{"formula": "PdPtLa2P2", "sg": "P-6m2", "xc": "r2SCAN meta-GGA", "electronic density of states near the Fermi level (within about 0.2 eV) [states/eV per atom]": 0.285}
{"formula": "zinc-blende nickel mononitride", "case": "on the lattice of MnN", "xc": "SOGGA", "electronic density of states near the Fermi level (within about 0.2 eV) [states/eV per atom]": 0.839, "mean Fermi speed [10⁵ m/s]": 5.124, "max. atomic spin moment ms [μ_B]": 0.000}
{"formula": "scandium digermanide", "sg": "Cmcm", "xc": "DFT-LDA", "electronic density of states near the Fermi level (within about 0.2 eV) [states/eV per atom]": 0.375}
{"formula": "CuRhYSi2", "sg": "I-4m2", "xc": "DFT-LDA", "electronic density of states near the Fermi level (within about 0.2 eV) [states/eV per atom]": 0.578}
{"formula": "AlZn2Mo", "sg": "P4/mmm", "case": "+3% shear strain between [100] and [001]", "xc": "DFT (PBEsol)", "electronic density of states near the Fermi level (within about 0.2 eV) [states/eV per atom]": 0.652, "mean Fermi speed [10⁵ m/s]": 3.346, "strain energy per atom [meV/atom]": 4.225, "τ_shear [GPa]": 3.176}
{"formula": "InAl3As4", "sg": "I4/mmm", "xc": "AM05", "electronic density of states near the Fermi level (within about 0.2 eV) [states/eV per atom]": 0.481}
{"formula": "Ba2O", "sg": "P4/nmm", "xc": "optPBE-vdW", "electronic density of states near the Fermi level (within about 0.2 eV) [states/eV per atom]": 0.750}
{"formula": "CoPtO2 delafossite", "xc": "vdW-DF2", "electronic density of states near the Fermi level (within about 0.2 eV) [states/eV per atom]": 0.259, "mean Fermi speed [10⁵ m/s]": 4.397}
{"formula": "K2NiF4-type VSr2O4", "xc": "DFT (PBEsol)", "electronic density of states near the Fermi level (within about 0.2 eV) [states/eV per atom]": 0.331, "spin polarisation near the Fermi level [%]": 83.20, "max. atomic spin moment ms [μ_B]": 0.605}
{"formula": "W5Ti3", "sg": "C2", "xc": "WC", "electronic density of states near the Fermi level (within about 0.2 eV) [states/eV per atom]": 0.961}
{"formula": "IrMn5", "sg": "C2/m", "xc": "DFT (PBEsol)", "remark": "not the ground state", "electronic density of states near the Fermi level (within about 0.2 eV) [states/eV per atom]": 1.336, "spin polarisation near the Fermi level [%]": 8.06, "Voigt–Reuss–Hill shear modulus [GPa]": 157.6, "aggregate Young's modulus Y (VRH) [GPa]": 395.2, "max. atomic spin moment ms [μ_B]": 0.993, "ν (Hill average)": 0.254}
{"formula": "Pt3SeS3Te2", "sg": "P3m1", "xc": "MS-PBEl", "electronic density of states near the Fermi level (within about 0.2 eV) [states/eV per atom]": 0.326}